Simulation summary

Q: What does r2SCAN meta-GGA give for hexagonal BaPd$_6$Sb$_4$ [P$\bar{6}$m2]?
A: The occupation n_5p per Ba atom is 6.0, the occupied Ba 5p band center relative to the Fermi level is -13.51 eV, the occupation n_4d per Pd atom is 9.4, the occupied Pd 4d band center relative to the Fermi level is -3.17 eV, the occupation n_5s per Sb atom is 1.6 and the occupied Sb 5s band center relative to the Fermi level is -9.94 eV.

Q: What does r2SCAN meta-GGA give for HfZr3 [P63/mmc]?
A: The occupation n_5d per Hf atom is 2.9, the occupied Hf 5d band center relative to the Fermi level is -1.62 eV, the occupation n_4d per Zr atom is 3.1 and the occupied Zr 4d band center relative to the Fermi level is -1.61 eV.